Simulation summary

At the r2SCAN+rVV10 level, In3Te [I4/mmm] shows a mean Bader atomic volume of indium of 26.2 Å^3 and a mean Bader atomic volume of tellurium of 35.4 Å^3.

According to r2SCAN, ScAg3 [#59] has a nearest-neighbour Ag–Ag distance of 2.89 Å and a first-neighbor distance r(Sc–Ag) of 2.90 Å.

At the HSE06 level, RbEuMnO3 [#63] shows a maximum absolute site-projected moment within Eu spheres of 5.94 μB and a maximum absolute site-projected moment within Mn spheres of 3.79 μB.

At the r2SCAN level, Hf10FeSb5 [I422] shows an average volume per atom of 20.9 Å³/atom.

At the r2SCAN level, LaCu2Ag2 [#139] shows a ΔHf of -0.13 eV atom⁻¹.

At the r2SCAN level, MgTi2NiPt2Zn2 [#115] shows a number of 3d electrons per titanium atom in filled states of 3.1, a normalized first moment of the occupied Ti 3d projected density of states about EF of -2.17 eV, a number of 3d electrons per nickel atom in filled states of 8.8, a normalized first moment of the occupied Ni 3d projected density of states about EF of -2.31 eV, a number of 5d electrons per platinum atom in filled states of 9.0 and a normalized first moment of the occupied Pt 5d projected density of states about EF of -4.09 eV.

According to r2SCAN, δ-TaN [Fm-3m] has an interband imaginary permittivity ε″ at 0.5 eV of 66, an interband imaginary permittivity ε″ at 0.75 eV of 18, an interband imaginary permittivity ε″ at 1 eV of 9.0, an interband imaginary permittivity ε″ at 1.25 eV of 6.2, an interband imaginary permittivity ε″ at 1.5 eV of 5.2 and an interband imaginary permittivity ε″ at 2 eV of 4.5.

At the r2SCAN level, HfNbGe [I4/mmm] shows an unscreened free-carrier plasma energy ħω_p of 4.50 eV, a smallest principal value of unscreened ħω_p of 3.93 eV, a first (lowest) plasmon energy of 19.58 eV, a solar-weighted absorptance of an optically thick sample of 43 %, a daylight transmission at 10 nm thickness of 19 % and a hyperbolic bandwidth of 0.00 eV.

According to r2SCAN+rVV10 shifted to the HSE06 gap, K2SrThSe4 [P2/m] has a refractive index at 589 nm at 37° to the c axis of 2.23, a b-axis refractive index at 589 nm of 2.37 and a refractive index at 589 nm for light polarized at 19° to a of 2.39.

According to r2SCAN+rVV10, NaSr2PuTe4 [#10] has a ΔHf of -1.67 eV atom⁻¹.

At the r2SCAN level, SrCuScTeS2 [Cmcm] shows an average volume per atom of 24.0 Å³/atom.

At the r2SCAN level, Th3Ni2B2C3 [I4/mmm] shows an average interband ε₂ between 800 and 2500 nm of 15.